Computed values

Task: estimate the DFT (PBE) result for ZrTi2GeO8 (space group P2) (+1.5% uniaxial strain along [010]).
Answer: electron effective mass 1.09 electron masses

Q: What does PBEsol+D3(BJ) give for GaB2Sb3 (space group Cc)?
A: The electron effective mass is 0.28 electron masses.

Q: What does PBE+D3 give for AuHO (space group Aem2) ((100)-plane biaxial strain: -0.8%) (remark: doubtful: the gap is so narrow that the bands may be inverted)?
A: The electron effective mass is 0.70 electron masses.

Task: estimate the PBE+D3(BJ) result for demicheleite-(Br) (BiSBr) (space group Pnma) (+0.75% [010] uniaxial strain).
Answer: electron effective mass 0.39 electron masses